Simulation summary

## Ge, carbon–nitrogen complex (C_Ge–N_Ge), at the measured lattice, charge -2, spin 1/2, about C1 symmetry, nucleus: Ge with 4 Ge at 2.46 to 2.52 Å, 5.59 Å from the atom with the most spin
DD-PBE0 on HSE06 geometries results
remark: probably depends on the cell's size; the isotropic part lacks core polarization
isotropic ⁷³Ge hyperfine coupling a: -11.3 MHz
axial ⁷³Ge hyperfine coupling b (A∥ = a + 2b): -1.40 MHz

## oxidation of the Si–Si bond in the silicon cluster model Si(OH)3-Si(SiH3)3 by HO2⁻ in aqueous solution, 3 further explicit waters, etchant at 1 mol/L, multistep oxidation
r2SCAN-D4/SMD//B3LYP-D4 results
remark: this method missed its lab check
Gibbs energy barrier at 25 °C (largest rise from the reactants or any minimum reached first): 44.8 kJ/mol
log10 of the Eyring rate per bond in s⁻¹ (25 °C, 1 mol/L of etchant): 4.9